DFT results

| Crystal | System | Functional | Remark | Result |
|---|---|---|---|---|
| COOH on Mo/N-terminated β-Mo2N(001) | - | rev-vdW-DF2 | this method missed its lab check | ΔE_f (vs. H2O(g), CH4(g), H2(g)) 0.37 eV |
| CH2C(C)CH adsorbed on Si-terminated tetragonal MoSi2(112) | - | rev-vdW-DF2 | this method missed its lab check; the surface itself rearranges | formation energy referenced to gas-phase CH4 and H2 4.13 eV |
| Rh(211) with adsorbed CCO | - | rev-vdW-DF2 | this method missed its lab check | ΔE_f (vs. CH4(g), H2O(g), H2(g)) 2.47 eV |
| vacant O site near the junction of GeO2 with the (001) surface of Ge | 0.8 Å into the Ge from interface 2, at a site bonded to 2 Ge, Fermi level at the VBM of Ge, against O2 molecules | HISS | one site in one model; not converged with the cell's size; not checked against measurements | formation energy of the -1 charge state 4.42 eV; formation energy of the -2 charge state 5.66 eV |
| water molecule taken up intact or as two OH groups by amorphous InGaZnO4 formed by cooling at 270 kelvin per picosecond | at a site beside a void where it rests at charge 0 as two hydroxyls, with O bonded to Ga at 2.04 Å, In at 2.15 Å, In at 2.27 Å, and O bonded to Zn at 2.00 Å, In at 2.22 Å, In at 2.35 Å, Fermi level at the conduction band minimum, against water vapour | HSE06 (relaxed in HSE06) | a learned potential made the glass; not checked against measurements, and a related check on crystals missed; without dispersion; one site in one model | energy required to form the defect in charge state 0 -1.32 eV |
| Mo(110) with adsorbed BBr | - | rev-vdW-DF2 | this method missed its lab check | ΔE_f (vs. BH3(g), HBr(g), H2(g)) -2.45 eV |
| HCO on Al/Ir-terminated IrAl(110) | - | RPBE//rev-vdW-DF2 | the same calculation in rev-vdW-DF2 missed its lab check | ΔE_f (vs. CH4(g), H2O(g), H2(g)) 1.61 eV |
| an O vacancy near the interface of amorphous SiO2 on amorphous InGaZnO4 | 0.3 Å into the amorphous SiO2 from interface 1, at a site bonded to 1 In + 1 Si + 1 Zn, Fermi level at the VBM of amorphous InGaZnO4, against O2 molecules | DFT-HSE06 | one site in one model; a nearby site is lower; a lower state of another sort isn't counted; not converged with the cell's size; not checked against measurements | formation energy of the +2 charge state -0.49 eV |